[r2SCAN+rVV10] clean germanium (111) surface with a 2×2 array of adatoms, reaction GeH3C4H9(g) → GeH2C4H9* + H* (dissociative adsorption; GeH2C4H9 goes to the Ge adatom and H to the Ge rest atom) at an adatom and the nearest rest atom (bare Ge and bare Ge), 1.66 nm² surface cell: ZPE(TS) − ZPE(adsorbed state) = -0.11 eV, difference in zero-point energy between the transition state and the separated reactants = -0.11 eV, zero-point correction to E_ads before reaction = 0.00 eV, zero-point vibrational energy (ZPVE) correction to the reaction energy of the product relative to the separated reactants = 0.01 eV
[r2SCAN+rVV10] otherwise unpassivated Si(001)-(2×1), reaction SiHCl2* → SiHCl* + Cl* (decomposition of an adsorbed fragment; the group's Cl moves to a surface Si atom that is three or more bonds from its site, and its Si atom bonds to a surface Si atom that is two bonds from its site) at the two atoms of one dimer (Si-SiHCl2 and Si-H), 2.36 nm² surface cell (remark: the reference surface relaxed to a lower form): zero-point correction to the activation barrier = -0.02 eV
[r2SCAN+rVV10] OH-covered wurtzite ZnO(0001) with 5.6 bridging OH groups per nm², reaction O-Sn(OMe)3* + H2O → O-Sn(OH)(OMe)2* + MeOH (co-reactant's ligand exchange; following O-H* + Sn(OMe)4 → O-Sn(OMe)3* + MeOH; the grafted Sn is bonded to one O and one OH of the surface), 1.08 nm² surface cell (remark: the polar slab has an unscreened field): ZPE(TS) − ZPE(adsorbed state) = -0.13 eV, difference in zero-point energy between the transition state and the separated reactants = 0.00 eV, zero-point correction to E_ads before reaction = 0.13 eV, ΔZPE of reaction (separated reactants → separated products) = 0.05 eV
[r2SCAN+rVV10] clean Au(111), reaction N2H4 → NH2* + NH2* (dissociative adsorption), 1.16 nm² surface cell: ZPE(TS) − ZPE(adsorbed state) = -0.16 eV, difference in zero-point energy between the transition state and the separated reactants = -0.09 eV, zero-point correction to E_ads before reaction = 0.06 eV, zero-point vibrational energy (ZPVE) correction to the reaction energy of the product relative to the separated reactants = -0.12 eV
[r2SCAN+rVV10] α-cristobalite SiO2(101) with 4.9 NH2 per nm², reaction N-H* + BCl3 → N-BCl2* + HCl (first ligand exchange), 1.63 nm² cell (remark: the surface is metastable, as it has a lower form): ZPE contribution to E_a (from the adsorbed state) = -0.05 eV, zero-point vibrational energy (ZPVE) correction to the transition state energy with respect to the isolated reactants = 0.05 eV, zero-point correction to the adsorption energy of the unreacted molecule = 0.10 eV, ΔZPE (separated reactants → separated products) = -0.09 eV
[r2SCAN+rVV10] NH2/H-terminated AlN(10-10), with one NH2 per surface Al and one H per surface N, reaction N-H* + AlHMe2 → N-AlMe2* + H2 (first ligand exchange), 0.93 nm² surface cell: ZPE(TS) − ZPE(adsorbed state) = -0.12 eV, difference in zero-point energy between the transition state and the separated reactants = 0.00 eV, zero-point correction to E_ads before reaction = 0.12 eV, ΔZPE of reaction (separated reactants → separated products) = -0.11 eV
[r2SCAN+rVV10] 4H-SiC(000-1) with every top-layer C atom bearing a single F, etch step F(g) → F (on its neighbour Si), with the surface's C-Si parted (the first reaction of F• near the C-Si back bond of (*Si)3CF), 0.98 nm² surface cell (remark: on the hexagonally stacked one of this polytype's two terraces): ΔE_ZPE for the barrier measured from the adsorbed state = -0.01 eV, ΔZPE‡ (separated reactants → TS) = 0.00 eV, ΔZPE of adsorption before reaction = 0.01 eV, zero-point vibrational energy correction to the reaction energy, separated reactants to product = 0.04 eV
[r2SCAN+rVV10] bare anatase TiO2(101), reaction H2O → OH* + H* (dissociative adsorption), 1.16 nm² cell: ZPE contribution to E_a (from the adsorbed state) = -0.13 eV, zero-point vibrational energy (ZPVE) correction to the transition state energy with respect to the isolated reactants = -0.03 eV, zero-point correction to the adsorption energy of the unreacted molecule = 0.10 eV, zero-point energy correction to ΔE_rxn (separated reactants → product) = 0.04 eV
[r2SCAN+rVV10] hydroxylated (111) surface of bixbyite-type In2O3, bearing 3.4 bridging OH groups per square nanometre, reaction O-Sn(tBu)(NMe2)2* + H2O → O-Sn(tBu)(NMe2)(OH)* + HNMe2 (co-reactant's ligand exchange; following O-H* + Sn(tBu)(NMe2)3 → O-Sn(tBu)(NMe2)2* + HNMe2; the grafted Sn is bonded to one O of the surface), 1.78 nm² surface cell: ZPE(TS) − ZPE(adsorbed state) = -0.10 eV, difference in zero-point energy between the transition state and the separated reactants = -0.02 eV, zero-point correction to E_ads before reaction = 0.08 eV, ΔZPE of reaction (separated reactants → separated products) = 0.11 eV
[r2SCAN+rVV10] LiF (100), ligand transfer F* + BF2Cl → Cl* + BF3, which hands Cl to a top Li atom (originally bonded to 5 F), 1.18 nm² surface cell (remark: the saddle may be that of another motion): ΔE_ZPE for the barrier measured from the adsorbed state = 0.01 eV, ΔZPE‡ (separated reactants → TS) = 0.02 eV
[r2SCAN+rVV10] LaCl3 (10-10), ligand transfer Cl* + Al(CH3)3 → CH3* + AlCl(CH3)2, which hands CH3 to a top La atom (originally bonded to 8 Cl), 1.96 nm² surface cell: ΔE_ZPE for the barrier measured from the adsorbed state = 0.00 eV, ΔZPE‡ (separated reactants → TS) = 0.06 eV, ΔZPE of adsorption before reaction = 0.06 eV, ΔZPE of reaction (separated reactants → separated products) = -0.01 eV
[r2SCAN+rVV10] InF3 (01-12), ligand transfer F* + SiCl(CH3)3 → Cl* + SiF(CH3)3, which hands Cl to a top In atom (originally bonded to 6 F), 1.17 nm² surface cell: ΔE_ZPE for the barrier measured from the adsorbed state = -0.01 eV, ΔZPE‡ (separated reactants → TS) = -0.01 eV, ΔZPE of adsorption before reaction = 0 eV, ΔZPE of reaction (separated reactants → separated products) = 0.01 eV
[r2SCAN+rVV10] clean Ni(111), reaction TiCl4 → TiCl3* + Cl* (dissociative adsorption), 0.83 nm² surface cell: ZPE(TS) − ZPE(adsorbed state) = -0.01 eV, difference in zero-point energy between the transition state and the separated reactants = 0.00 eV, zero-point correction to E_ads before reaction = 0.01 eV, zero-point vibrational energy (ZPVE) correction to the reaction energy of the product relative to the separated reactants = 0.00 eV
[r2SCAN+rVV10] hydroxylated hexagonal La2O3(0001), with 10.0 OH per nm², reaction O-H* + O-AlCl2* → (O)2AlCl* + HCl (later ligand exchange; following O-H* + AlCl3 → O-AlCl2* + HCl; the grafted Al is bonded to one O and one OH of the surface), 1.20 nm² cell (remark: the initial surface has a lower form; the saddle covers only part of the step): zero-point correction to the activation barrier = 0.00 eV
[r2SCAN+rVV10] amorphous Si3N4 slab bearing 4.3 NH2 and 4.3 NH per square nanometer of surface, etch step (*N)2(*NH)Si(NH2) + HF(g) → (*N)2(*NH)SiF + NH3(g) (HF replacing NH2), Si site with initial Si-N bond lengths of 1.71, 1.71, 1.81 and 1.85 Å, cleavage of the 1.71 Å bond, 1.16 nm² surface cell (remark: a proton is already shared or passed in the adsorbed state; one patch of a glass that a learned potential made; one site of one small amorphous model; other bonds change too; the surface is metastable, as it has a lower form): zero-point vibrational energy (ZPVE) correction to the barrier height from the adsorbed state = 0.03 eV
[r2SCAN+rVV10] Si0.5Ge0.5(100)-(2×1), with one F on each dimer atom, etch step (*Ge)GeF3 + *Ge-F → *Ge + *Ge + GeF4(g) (GeF4 leaving, with a neighbour's F; once the site has reacted with 2 F2), 1.22 nm² cell (remark: one random arrangement of the alloy; the saddle covers only a later part of the step): zero-point correction to the activation barrier = -0.02 eV